DFT results

- a shorted capacitor of polar (Pca21) Hf0.5Zr0.5O2 (001) between Ti-ended TiN(111) electrodes, 8 cation planes thick, ordered alloy, rock-salt TiN strained to fit the film, abrupt single-domain model, polarization counted from cubic fluorite, with V in place of all the outermost cations and 1/2 O added for each outermost cation at its top interface, polarized toward the top interface: PBEsol on r²SCAN+rVV10 geometries (remark: not checked against measurements; sensitive to spin) out-of-plane electric field in the film (negative if it opposes the polarization) 4.4 MV/cm
- ferroelectric orthorhombic (Pca2_1) Hf<sub>0.5</sub>Zr<sub>0.5</sub>O<sub>2</sub>(111) sandwiched between short-circuited Rh(111) electrodes, 6 cation planes thick, ordered alloy, fcc Rh strained to fit the film, abrupt single-domain model, polarization counted from cubic fluorite, with 1 O removed for each outermost cation at its top interface, polarized toward the top interface: r²SCAN+rVV10 (remark: not checked against measurements) out-of-plane electric field in the film (negative if it opposes the polarization) -3.7 MV/cm